First-principles data

Within DFT (PBEsol), a neutral C vacancy (site 3 of 4) in ordered Sn₀.₁₂₅Si₀.₈₇₅C (space group No. 5) (relative to the pure elements, supercell of 48 atoms) (remark: doubtful: the cell isn't fully relaxed) is found to have a formation energy of 4.4 eV.
A neutral O vacancy in CaLa2SnO (space group P4/mmm) (30-atom cell, from the pure elements) was studied in SevenNet-l3i5 (machine-learned potential), where its formation energy equals 5.9 eV.
Within PBEsol+D3(BJ), a Cl dopant on a F site in Cu1 F4 Sr1 (space group No. 140) (sublattice concentration 1/16) (remark: doubtful: it includes the strain energy of another functional's geometry) is found to have a substitutional energy of 2.0 eV.
Within MACE-MPA-0 (machine-learned potential), TiWGe4 (space group F222) is found to have an average volume per atom of 16 Å3/atom.
Ta3TeS (space group Cmcm) was studied in rMS-RPBEl, where its density of states within about 0.4 eV of the Fermi energy equals 0.601 states/eV per atom.
Within TM, a Sn dopant on a Cu site in rhombohedral perovskite LaCuO₃ (sublattice concentration 1/8) is found to have a density of states within about 0.4 eV of the Fermi energy of 0.275 states/eV per atom.
The (100) surface of W2CoPt (space group I4/mmm) (7.5 Å film) was studied in EV93, where its density of states within about 0.2 eV of the Fermi energy equals 0.911 states/eV per atom.
Mn substituting for Cr in VCr4Al (space group F-43m) (1 in 16) was studied in BEEF-vdW, where its substitutional energy equals -0.3 eV.
The (101̄0) surface of Bi1 Mg5 (space group No. 155) (thickness t = 9.6 Å) was studied in hybrid DFT (HSE06), where its density of states within about 0.2 eV of the Fermi energy equals 0.406 states/eV per atom.
RbKBa4Bi2O10 (space group C2/m) was studied in DFT (PBEsol), where its average volume per atom equals 19 Å3/atom.
Within PET-OMat-S (machine-learned potential), a neutral Ga vacancy in Ga1 K1 (space group No. 62) (in the gallium-rich limit, using a cell of 32 atoms) is found to have a formation energy of 0.5 eV.
Within SG4, the (100) surface of CaPtCuGa2 (space group P4/nmm) (4.3 Å film) (remark: doubtful: the cells may differ in a second way, such as a distortion that only some of them made, so their differences needn't come from the stated change) is found to have a density of states within about 0.2 eV of the Fermi energy of 0.568 states/eV per atom.
Ni1 Pt2 Ru3 (space group No. 8) was studied in DFT (PBEsol), where its ΔHf equals 0.0 eV/atom.
A 2D sheet of Pt1 S5 Se5 Sn4 (space group No. 8) (2L) was studied in rev-vdW-DF2, where its electron effective mass m* equals 0.42 m_0.
Within r²SCAN+SOC, a Zr dopant on a Ca site in Ca1 Ir2 Sn2 (space group No. 67) (sublattice concentration 1/6) is found to have a density of states within about 0.4 eV of the Fermi energy of 0.412 states/eV per atom.
Within OFR2, neutral Nb on the W site in Mo6 Nb1 W1 (space group No. 123) (32-site supercell) is found to have a density of states within about 0.4 eV of the Fermi energy of 0.499 states/eV per atom.
Within PET-OMAD-S (machine-learned potential), the (010) surface of Mo1 V3 (space group No. 63) (thickness t = 4.2 Å) is found to have a surface energy γ of 2.6 J/m2.
The (010) surface of B2 Mo1 Ni1 (space group No. 11) (thickness t = 7.6 Å) was studied in DFT (PBEsol), where its E_vac − EF equals 5.0 eV.
Cu1 Ni2 Zr1 (space group No. 139) was studied in EAM (force field), where its wavenumber of the lowest-lying optical phonon at the Brillouin zone centre (negative if imaginary) equals 168.4 cm⁻¹.
A neutral Y vacancy in a sheet of Br2 F1 Y1 (36-site supercell) was studied in DFT (PBEsol), where its valence band maximum below the vacuum level equals 6.7 eV.
A Se dopant on a Br site (next to 2 Tl) in Br5 Cs2 Tl3 (space group No. 12) (sublattice concentration 1/15) was studied in DFT (r2SCAN), where its total spin moment per cell equals 1 μ_B and its largest local spin magnetic moment μ_spin equals 0.419 μ_B.
Neutral Al on the Ti site in Al1 Au1 Mo1 Ti1 (space group No. 47) (32-site supercell) was studied in WC, where its density of states within about 0.4 eV of the Fermi energy equals 0.630 states/eV per atom.
Mo2 Nb1 S1 Se5 (space group No. 8) was studied in r²SCAN+D3(BJ), where its ΔHf equals -0.9 eV/atom.
The (001) surface of trinickel aluminide (Ni₃Al) (space group No. 59) (thickness t = 4.3 Å) was studied in HSEsol, where its theoretical energy band gap equals 0.0 eV. When bulk Ni3Al (phase not stated) is measured, the band gap is 0 eV (metallic, no gap).
Ga8 S4 Se3 Te1 (space group No. 8) was studied in DFT (LDA), where its theoretical largest spacing between adjacent energy levels near the Fermi level equals 0.991 eV and its theoretical gap between the highest occupied and lowest unoccupied levels equals 0.991 eV.
Within DFT (LDA), a Mg dopant on an Al site (site 1 of 4) in Al7 As1 P6 (space group No. 44) (sublattice concentration 1/14) (remark: doubtful: the moment doesn't fit the electron count, so bands are partly filled on this k-mesh) is found to have a total spin moment per cell of 0.613 μ_B and a largest local spin magnetic moment μ_spin of 0.058 μ_B.
The (112̄0) surface of Ca1 Mn2 Sb2 (space group No. 164) (thickness t = 6.3 Å) was studied in SevenNet-l3i5 (machine-learned potential) (remark: not the ground state), where its surface energy γ equals 0.5 J/m2.
Within DFT (LDA), a neutral Se vacancy in ordered PbS₀.₇₅Se₀.₂₅ (space group No. 2) (relative to the pure elements, supercell of 32 atoms) (remark: doubtful: it includes the strain energy of another functional's geometry) is found to have a formation energy of 2.4 eV.
Within vdW-DF-C09, a P dopant on a Te site in Se2 Te1 Y2 (space group No. 71) (sublattice concentration 1/7) is found to have a total spin moment per cell of 1 μ_B and a largest local spin magnetic moment μ_spin of 0.664 μ_B.
A neutral In vacancy in ordered In₀.₂₅Al₀.₇₅P (space group No. 7) (32-site supercell) was studied in HSE12 (remark: doubtful: the cell, or its vacuum, may be too small for this result), where its theoretical largest spacing between adjacent energy levels near the Fermi level equals 1.419 eV, its theoretical gap between the highest occupied and lowest unoccupied levels equals 1.308 eV, its total spin moment per cell equals 1 μ_B and its largest local spin magnetic moment μ_spin equals 0.337 μ_B.
Hf1 Mo1 V8 W2 (space group No. 156) was studied in revTPSS, where its density of states within about 0.4 eV of the Fermi energy equals 0.750 states/eV per atom.
A Sb dopant on a Se site (site 3 of 4) in 4Ha-tantalum diselenide (sublattice concentration 1/24) was studied in HSE06+D3(BJ) (remark: doubtful: it includes the strain energy of another functional's geometry), where its substitutional energy equals 2.2 eV.